Crystal  Space group  Case  Method  Remark  Result
NbZrW2C4  Imma  Imma ordering, 46% unlike pairs  r2SCAN  -  density 11.20 g/cm³; mean distance to the nearest neighbour 2.207 Å; lattice constant a 6.310 Å; lattice constant b 6.319 Å; lattice constant c 8.926 Å
GaAl4N5  I4/m  -3% uniaxial strain parallel to [100]  mTASK  -  hole mass (harmonic mean over directions) 0.561 m_e
In3BN4  Imm2  -  HSE06  -  volume 13.3 Å³ per atom
IrAgZnGa  F-43m  -  LDA  -  bulk modulus 198 GPa
LiScSe2  P3m1  -  LDA  doubtful: it includes the strain energy of another functional's geometry  formation energy -1.60 eV per atom
Au3GaTe4  I-42m  -  MS1  doubtful: it includes the strain energy of another functional's geometry  formation energy -0.18 eV per atom
Hf3SnSe7Te  P3m1  -  LDA  -  computed band gap 0.00 eV
LuTaSe4  P2/c  0.5 GPa  HSE06  -  longest distance from Ta to its first shell of neighbours 2.652 Å; change in volume -0.714 %